Simulation summary

CoCuMn2Se4 (P-42m) / rSCAN (remark: doubtful) / enthalpy of formation -0.5 eV/atom
Au2Mn21C6 (R3m), near configuration / DFT (PBEsol) (remark: doubtful) / density of electronic states g(E) within roughly 0.4 eV on either side of the Fermi level 1.073 states/eV per atom / spin polarization around the Fermi energy 5.77 % / total spin magnetic moment of the cell 11.3 Bohr magnetons / maximum site-projected spin moment 1.634 Bohr magnetons / pair binding energy (negative = bound) -1.326 eV
K2BeO2 (P21/c), (010) surface, 11.5 Å film / HSEsol / computed min. direct gap 3.346 eV
NiPtS4 (P2/m), two-dimensional structure, thickness 1 layer / HSE06+D3(BJ) / valence band maximum below the vacuum level 6.6 eV
Ga2Pt2Rh (P-3m1), neutral rhodium-on-gallium antisite defect (RhGa), supercell size: 45 atoms / r2SCAN+SOC / density of electronic states g(E) within roughly 0.4 eV on either side of the Fermi level 0.370 states/eV per atom
InWO4 (Cmmm), (010) facet, film thickness 7.0 Å / r2SCAN+rVV10 / computed energy band gap 0.0 eV
AlPdPt6 (P4/mmm), neutral aluminum vacancy (VAl), supercell size: 32 atoms / DFT (r2SCAN) / density of electronic states g(E) within roughly 0.4 eV on either side of the Fermi level 0.961 states/eV per atom
VMoW2Te8 (P3m1), antimony-on-tellurium substitution (Sb_Te) (site 3 of 8), site fraction 1/24 / r2SCAN+rVV10 / ΔE_sub 1.1 eV